Simulation summary

| formula | space group | system | theory | result |
|---|---|---|---|---|
| ZrHg | No. 123 | (110)-oriented surface | r2SCAN | surface energy 1.3 J/m² |
| Ti4NbN5 | I4/m | - | r2SCAN | density ρ 6.04 g/cm³; signed distance to the hull of all other phases (positive above) 39 meV atom⁻¹; cohesive energy (E_coh) 6.69 eV/atom; electronic density of states at the Fermi level N(E_F) 0.35 per eV per atom |